Computed values

With ωB97M-V/SMD//B3LYP-D4 with 12 explicit outer waters, we obtain for the solution-phase equilibrium C2H4NO2⁻ + [Mn(H2O)6]²⁺ ⇌ [Mn(C2H4NO2)(H2O)4]⁺ + 2 H2O (solvent: water) (ligand, in any protonation state: glycinate) (remark: this method missed its lab check; the method's mean absolute error on like measurements is 1.8 log units) a log₁₀ K_bind (25 °C) of 5.1 and a ΔG° of reaction at 25 °C of -28.9 kJ mol⁻¹. Calculations on a Ga atom (bonded to 4 O at 1.80 to 1.93 Å) in a-GaZnO (Ga:Zn = 1:1) (undefected host, quenched structure no. 2) with LAK on r2SCAN geometries (remark: such values missed their lab check; a learned potential made the glass) yield a ⁷¹Ga C_Q of 19.0 MHz. With r2SCAN+rVV10, we obtain for H2 adsorbed on a full inhibitor layer of methanethiol (bound by MeSH + OH* → CH3S* + H2O; 4.5 per nm²) on OH-terminated amorphous Al2O3 (7.2 OH nm⁻²) (supercell area of 1.11 nm²) (remark: one patch of a glass that a learned potential made; the slab has a lower form) a d_min(H_molecule–S_surface) of 2.99 Å and a net charge of the adsorbed molecule by Bader charge analysis of -0.01 e. Calculations on the gas-phase reaction TiH(NEt2)3 → Ti(NEt2)2 + HNEt2 with r2SCAN-D4//PBE0-D3(BJ) (remark: not checked against measurements; the saddle lies below the separated products; the program warned about an electronic state; the products need a change of spin) yield a single-step barrier height in enthalpy at 298 K of 207.3 kJ mol⁻¹. With RPBE at r2SCAN's lattice, we obtain for the (C_N–O_i) defect complex in β-Si3N4 (charge +1, Cs symmetry, local vibrational mode: the 2nd highest of 2, in a phonon gap) (remark: its lab check passed, but had no case like this) a vibrational frequency in the harmonic approximation of 794 cm^-1. With PBEsol (partly with r2SCAN force constants) + T-matrix and Boltzmann transport, we obtain for W_i in wurtzite AlN (charge state 0, orientational average) (remark: the same calculation in r2SCAN missed its lab check; from a small supercell, whose images affect the defect strongly) a defect concentration for a 10% reduction in lattice thermal conductivity at 300 K of 1.7e+18 per cm³ and a defect concentration for a 50% reduction in lattice thermal conductivity at 300 K of 2.2e+19 per cm³. Calculations on the saddle point for the gas-phase WOCl4 + HCOOH → WO(HCOO)Cl3 + HCl protonolysis reaction (S = 0 pathway) with ωB97X-D3(BJ) yield a W···Cl separation in the bond undergoing cleavage of 4.10 Å, a Mayer bond order (MBO) of the W–Cl bond being broken of 0.06, a H···O separation in the bond undergoing cleavage of 1.98 Å, a Mayer bond order (MBO) of the H–O bond being broken of 0.00, a d(W–O) of the forming bond of 1.98 Å and a Mayer bond order (MBO) of the W–O bond being formed of 0.92. Calculations on a free-standing (001) slab of tetragonal (P42/nmc) HfO2 with 6 cation layers (indices for (a, b, c) = (3.6, 3.6, 5.2) Å, 2 NH3(ads) per 25 Å² on each side) with one-shot HSE06 on r2SCAN+rVV10 orbitals and geometries (remark: not checked against measurements; the lowest empty level may be a vacuum state; it may have no barrier to the lower form; sensitive to the arrangement of H; only metastable; the k-mesh can miss a band edge) yield an average electron affinity (EA) of the top and bottom surfaces of 0.64 eV and a calculated band gap (counting any surface states) of 4.45 eV. With LDA + Landauer transport, we obtain for Mn at the Σ3(111)[1-10] symmetric tilt CTB of fcc Rh (on Rh sites, solute coverage 1.33 atoms/nm²) (remark: the same calculation in r2SCAN missed its lab check on pure metals' clean boundaries; what a magnetic solute adds depends strongly on the functional; may not be converged) a ΔRA relative to the clean boundary of 0.037 fΩ m², a resistance-area product of 0.114 fΩ m², a mean electron reflectivity of 20.1 % and a Landauer G/A of 1.759 ×10¹⁵ S/m². With harmonic transition-state theory on RPBE//rev-vdW-DF2, we obtain for the reaction CH3C(CH3)OH* → CH3C(CH3)O* + H* on Cu(111) a log10(k_1/s⁻¹), forward step, T = 200 °C of 13.0, a log10(k_1/s⁻¹), forward step, T = 300 °C of 13.1, a log10(k_1/s⁻¹), forward step, T = 400 °C of 13.1 and a log10 of the backward rate constant in site⁻¹ s⁻¹ at 300 °C and unit coverages of 2.9. With DD-PBE0, we obtain for interstitial H in non-crystalline In-Zn oxide of metal ratio In:Zn = 5:1 (remark: a learned potential made the glass; leaves out levels buried in the valence band) a site-to-site spread (SD) of the occupied H Kohn-Sham eigenvalue, charge state -1 of 0.16 eV. With ωB97M-V//ωB97X-D3(BJ), we obtain for the gas-phase dissociation HfCpF3⁻ → HfF3⁻ + Cp (remark: not checked against measurements; the ion is at best metastable; a dipole-bound anion wouldn't show in this basis) a ΔE of dissociation at 0 K of 3.04 eV. With optB88-vdW//rev-vdW-DF2, we obtain for Ru(0001) with adsorbed CH3CH2CH2CH (remark: the same calculation in rev-vdW-DF2 missed its lab check) an E_f (vs. CH4(g), H2(g)) of 2.06 eV. Calculations on the ligand redistribution MoO2Br2(g) + Zn(C2H5)2(g) → MoO2(C2H5)Br(g) + Zn(C2H5)Br(g) with ωB97M-V//ωB97X-D3(BJ) (remark: not checked against measurements) yield an enthalpy of activation at 298 K (singlet pathway, from separated reactants) of 3.9 kJ mol⁻¹. Calculations on CrB-type ZrAl (Cmcm) ((100) top surface, current in that plane and perpendicular to [001], single crystal with fully diffuse surfaces) with r2SCAN + a Boltzmann size-effect model (remark: not checked against measurements; its bulk resistivity comes from a calculation that missed its lab check) yield a thin-film resistivity at 295 K and 5 nm thickness of 78.7 uOhm cm, a thin-film resistivity at 295 K and 10 nm thickness of 63.9 uOhm cm and a thin-film resistivity at 295 K and 20 nm thickness of 56.5 uOhm cm. Calculations on cubic zinc-blende ZnO with 4.17% of the cations substituted by Mg (zero pressure, one Zn46Mg2O48 SQS) with r2SCAN (remark: not checked against measurements) yield a total energy difference with respect to the wurtzite phase of 19.0 meV per formula unit. Calculations on the adsorbed H atom on suspended monolayer GeSe with the puckered, black-phosphorus-like structure with HSE06 yield a most positive stable charge state of 1 e and a most negative stable charge state of -1 e. Calculations on Si_Ta–V_Ta defect complex in Ta2Si (I4/mcm) with RPBE + transition-state theory with r2SCAN vibrations (remark: the same calculation in r2SCAN missed its lab check on diffusion in compounds; a lower path may exist) yield a lg D of the defect itself, ⊥ c, 300 °C, D in cm² s⁻¹ of -32.6. Calculations on the reaction N-H* + PH2(tBu) → N-PH2* + isobutane (PH2(tBu) = (tert-butyl)phosphine) on amorphous Si2N2O with surface coverages of 1.7 nm⁻² for NH2, 3.4 nm⁻² for OH and 3.4 nm⁻² for NH (supercell area of 1.18 nm²) with optB88-vdW//r2SCAN+rVV10 (remark: not checked against measurements; its edge-sharing tetrahedra may be unusually reactive; one patch of a glass that a learned potential made; the slab has a lower form) yield a ΔE, separated reactants → adsorbed products of -0.51 eV, a ΔE_r for non-interacting reactants going to non-interacting products of -0.18 eV, a reaction energy between isolated reactants and isolated products, surface annealed of -0.31 eV and a gaseous product desorption energy of 0.33 eV. Calculations on an O atom (bonded to 1 In, 1 Ga and 1 Zn; 3.44 Å from the defect) at an O vacancy (charge +2; the missing O was bonded to 3 In and 1 Zn; nearest metals In at 1.8 Å, Zn at 2.2 Å, In at 2.4 Å, In at 2.6 Å and Zn at 3.3 Å) in InGaZnO4 quenched into the amorphous state at 270 K ps⁻¹ with r2SCAN (remark: not checked against measurements; a learned potential made the glass; includes a lasting rearrangement of the glass; without the cell's charged background, about 0.2 eV higher per unit of positive charge; with the core hole its sign may differ) yield an initial-state O 1s core-level binding energy shift relative to the O average in the defect-free film of 0.04 eV and a ΔE_B(O 1s, initial state) with respect to the same site in the defect-free cell of 0.15 eV. With ωB97M-V//r2SCAN+rVV10, we obtain for Mo(NMe2)4 adsorbed on bare Cu2O(111) (intact molecule, surface coverage 0.81 nm^-2) (remark: not checked against measurements; partly dissociated, with a bond stretched by over 18%) an E_slab+ads − E_slab − E_ads,free of -3.41 eV. With scalar-relativistic Hartree-Fock, we obtain for a neutral H atom interacting with a neutral Ta atom in vacuum (lowest electronic state found, relative to the separated-atom limit) (remark: not checked against measurements) an E_int at R = 0.07 Å of 7998.0 eV, an E_int at R = 0.1 Å of 4559.2 eV, an E_int at R = 0.125 Å of 3126.9 eV, an E_int at R = 0.15 Å of 2246.1 eV, an E_int at R = 0.2 Å of 1252.6 eV and an E_int at R = 0.25 Å of 757.1 eV. Calculations on an O atom (bonded to 1 In, 1 Ga and 1 Zn at 1.81 to 2.38 Å) in amorphous In-Ga-Zn oxide (In:Ga:Zn = 3:2:1) (defect-free, quenched sample 2) with r2SCAN (remark: such values missed their lab check; a learned potential made the glass) yield a ¹⁷O quadrupole coupling C_Q (eQV_zz/h) of -3.65 MHz and an asymmetry parameter of the nuclear quadrupole interaction of 0.79. Calculations on H interstitial in amorphous In-Ga-Zn-O (In:Ga:Zn = 1:3:6) (S1 (154-atom structural model)) with r2SCAN + transition-state theory (remark: a learned potential made the glass; the activation energy is too high, to judge by measurements) yield a log10 of the defect diffusion coefficient in cm²/s for charge state +1 at 100 °C of -17.1, a log10 of the defect diffusion coefficient in cm²/s for charge state +1 at 200 °C of -13.7, a log10 of the defect diffusion coefficient in cm²/s for charge state +1 at 300 °C of -11.5 and a log10 of the defect diffusion coefficient in cm²/s for charge state +1 at 400 °C of -10.0. With HSE06, we obtain for a Si vacancy near the interface of SiO2 on the polar faces of 4H-SiC (3.2 Å into the 4H-SiC from interface 1, the Si face, (0001), of 4H-SiC against SiO2, at a site bonded to 4 C) (remark: one site in one model; the defect moves or rebonds away from this site; this method missed its lab check) a vertical transition level for charge +2 to +1 above the VBM of 4H-SiC of 1.56 eV, an E_rel (q: +2 → +1, after the vertical transition) of 0.41 eV, a vertical transition level for charge +1 to +2 above the VBM of 4H-SiC of 0.73 eV, an E_rel (q: +1 → +2, after the vertical transition) of 0.42 eV and a ΔQ = (Σ m_i ΔR_i²)^½ between charge states +2 and +1 of 0.8 amu^½ Å. With r2SCAN+rVV10, we obtain for NH3 over fluorinated c-Y2O3(111) (bixbyite, 9.3 F per nm²) (intact molecule, surface coverage 0.52 nm^-2) (remark: one of several forms of this termination) a minimum N-Y distance between adsorbate N and surface Y of 2.51 Å and a maximum change in N–H bond length upon adsorption of 0.001 Å. Calculations on HCl attack on a SiF3-OSi(OH)3 cluster representing SiO2 with Si–O bond rupture in aqueous medium (reactants plus 3 explicit H2O, preformed etchant complex conc. 1 M, associative mechanism) with ωB97M-V/SMD//B3LYP-D4 (remark: this method missed its lab check) yield a ΔE_el(separated reactants → product complex) of -13.3 kJ mol⁻¹. Calculations on the process e⁻ + AlH3(OH2) → AlH3⁻ + H2O (DEA, gas phase) with CCSD(T)//ωB97X-D3(BJ) (remark: not checked against measurements) yield a 0 K thermochemical limit for the reaction of 0.38 eV. With optB88-vdW//rev-vdW-DF2, we obtain for MoO2(CH3C(O)CHC(CH2)O)(acac) adsorbed on Mo(111) (acac: acetylacetonate) (remark: the same calculation in rev-vdW-DF2 missed its lab check) a ΔE_f [Mo(s), CH4(g), H2O(g), H2(g) reference] of 2.23 eV. Calculations on HfCl4 adsorbed on a full inhibitor layer of methanesulfonic acid (bound by MeSO3H + OH* → CH3SO3* + H2O; 3.4 per nm²), less one molecule per cell, on OH-terminated amorphous SiO2 (4.1 OH nm⁻²) (1.45 nm² surface unit cell, gas-phase pressure of 10 Pa) with transition-state theory on ωB97M-V//r2SCAN+rVV10 (remark: not checked against measurements; one patch of a glass that a learned potential made; the slab has a lower form; with estimated vibrations) yield a log10 of the equilibrium fractional coverage of the molecular (non-dissociated) precursor state at 250 °C, ignoring its reactions of -0.4. Calculations on the gas-phase reaction PhMe → cyclo[C(CH2)CHCHCHCHCH] + H with a collision-limit estimate on PBE0-D3(BJ) with Lindemann falloff (remark: not checked against measurements) yield a log10 of an upper bound on the rate constant in s⁻¹ at 300 °C, in 100 Pa of N2 of -16.7. With r2SCAN+rVV10//rev-vdW-DF2, we obtain for the reaction Al(CH3CH(CH2)CH3)2* → Al(CH3CH(CH2)CH3)* + CH3CH(CH2)CH3* on Al-terminated Al3Ti(110) (remark: this method puts whole depositions too far uphill) a surface reaction energy ΔE, each adsorbate in its own cell of 0.01 eV.